Simulation summary

copper mercury zinc oxide CuHg8Zn7O16 (C2/m) / r2SCANh / calculated band gap: 1.69 eV
BaGaN (P4/nmm), (111) surface / r2SCAN / work function: 2.98 eV
CaPdF6 (R-3) / r2SCAN+rVV10 / shear modulus: 16 GPa / Young's modulus: 42 GPa
Ni6SiB2 (Immm), interstitial Mg / r2SCAN / voltage for one added Mg atom: -1.61 V / volume that one added Mg atom takes up: 20.3 Å³ / change of the cell's net moment with one Mg atom added: 0.00 μB
Ag2CdGeTeSe3 (Cm) / r2SCAN+rVV10 / volume: 27.3 Å³/atom
erbium copper germanide ErCuGe (P6_3mc), (0001) surface plane / r2SCAN / surface energy: 1.72 J/m2
Pb3CdSe4 (R-3m) / HSE06 / calculated least direct gap: 0.93 eV / calculated band gap with spin-orbit coupling: 0.50 eV
MgCN2 (R-3m) / HSE06 with spin-orbit coupling where it matters, at 300 K / density-of-states mass of the electrons in HSE06: 2.06 mₑ
strontium lead fluoride Sr3PbF8 (I4/mmm) / r2SCAN+rVV10 / shear modulus: 33 GPa / Young's modulus: 86 GPa
silver copper iron oxide Ag2CuFeO4 (C2/m), (20-1) surface plane / r2SCAN+U / surface energy: 0.72 J/m2
Ga4TiO8 (C2/m), start: r²SCAN / G0W0@r2SCAN / least direct gap by G0W0 from r2SCAN: 4.88 eV / excess of the least direct gap over the band gap by G0W0 from r2SCAN: 0.02 eV
calcium platinum phosphide CaPtP (Pmc2_1) / r2SCAN / calculated band gap: 0.00 eV
silver copper fluoride Ag4CuF5 (I4/m) / r2SCAN / volume: 14.1 Å³/atom
lanthanum tin telluride La2SnTe (C2/c), (001) surface plane / r2SCAN / surface energy: 0.55 J/m2
magnesium cadmium selenide Mg2CdSe3 (Cmc2_1) / r2SCAN / electronic permittivity by r2SCAN: 4.80
barium phosphide Ba3P4 (Fdd2) / r2SCAN+rVV10 / bulk modulus: 40 GPa